Calculated properties

Task: estimate the DFT-PBE result for Ce₂FeCo₃ (space group R3̄m, #166) (no spin).
Answer: incompressibility 141 GPa

Task: estimate the rev-vdW-DF2 result for SnSe (space group P63mc).
Answer: theoretical density 5.63 g cm⁻³ and DOS at EF 0.02 per eV per atom
As measured, SnSe (Pnma) has a density of 6.17 g/cm³ (273 K).

Task: estimate the DFT-r2SCAN result for Ti₆AlGe (space group P4/mmm, #123).
Answer: atomic volume 16.2 Å³/atom

Task: estimate the DFT-PBE result for YFe₂Si₂ (space group I4/mmm, #139).
Answer: calculated energy band gap 0.00 eV

Q: What does r2SCAN+U+rVV10 give for Mn₂(SO₄)(OH)₂ (space group C2/c, #15)?
A: The ΔEf is -1.69 eV per atom.

Q: What does r2SCAN+U give for TlMoF₆ (space group C2/m, #12)?
A: The ΔEf is -2.54 eV per atom.

Q: What does DFT-r2SCAN give for MoGa₄ (space group F4̄3m, #216)?
A: The ΔEf is -0.01 eV per atom.

Q: What does r2SCAN+U give for NaCo₂MnO₆ (space group P1, #1)?
A: The magnetic moment is 0.20 μ_B/atom.

Task: estimate the DFT-r2SCAN result for BaCu₄As₂ (space group R3̄m, #166).
Answer: ΔEf -0.40 eV per atom

Q: What does r2SCANh give for RbIn5S8 (space group C2/m)?
A: The magnetic moment is 0.00 μ_B/atom.

Q: What does DFT-r2SCAN give for NaScSi₂O₆ (space group C2/c, #15)?
A: The ΔEf is -3.16 eV per atom.

Task: estimate the r2SCAN+rVV10 result for LiMn2Zn2P3 (space group Cm).
Answer: atomic volume 16.9 Å³/atom